Computed values

Task: estimate the RPBE//r2SCAN+rVV10 result for the etch step (*O)SiF3 + CF4(g) → *OCF3 + SiF4(g) (CF4 breaking the last Si-O back bond; once the site has reacted with 2 HF) on α-cristobalite SiO<sub>2</sub>(101) slab terminated with F at an areal density of 4.9 nm⁻² (1.63 nm² surface cell) (remark: r2SCAN+rVV10 missed its lab check on barriers).
Answer: activation barrier (from the adsorbed state) 4.11 eV, transition-state energy (relative to the separated reactants) 4.43 eV, reverse barrier (from the adsorbed products) 4.31 eV and overall barrier (largest rise from any state to a later one, desorption included) 4.43 eV

Task: estimate the HSE06-D3(BJ)//r2SCAN+rVV10 with a CCSD(T) cluster correction result for the reaction H* + H* → H2(g) (recombinative desorption) at two bonded surface atoms (Si-H and Si-H) on Si(110)-H surface (1.25 nm² surface cell) (remark: r2SCAN+rVV10 missed its lab check on barriers).
Answer: activation barrier 3.08 eV and reverse barrier (from the adsorbed products) 0.86 eV